lutetium sesquitelluride(11-20) (R-3, #148), 7.3 Å thin film by PET-OMAD-S (machine-learned potential) → surface energy γ 0.39 J/m²
La3FeAl2O9 (P-3m1) by PBEsol+DMFT → maximum dynamically screened moment of a d shell in the paramagnetic state 4.645 μB, max. d-shell μ_inst 4.677 μB
VCs₂F₄(100) (I4/mmm, #139), 10.6 Å thin film by HSE06 (remark: not the ground state) → IP 2.56 eV
Ga₃In₂AsSb₄ (Cm, #8), neutral Sb-on-Ga antisite defect (SbGa) (site 2 of 3), pure-element reservoirs, 30-atom supercell by optPBE-vdW (remark: doubtful: it includes the strain energy of another functional's geometry) → E_f 1.87 eV
SnCd₄Se₅ (I4/mmm, #139) by PBEsol → B0 67 GPa
Cu₄Au₅Pd (Cmmm, #65) by SevenNet-0 (machine-learned potential) → B0 145 GPa
AgCo2NiF8, (010) film, about 10 Å thick (on the ordered crystal's own axes), with Cl for the outermost F by PBEsol → work function Φ 6.08 eV
Li2TiO3 (C2/c), (010) surface, 8.6 Å film by HSEsol → IP 7.49 eV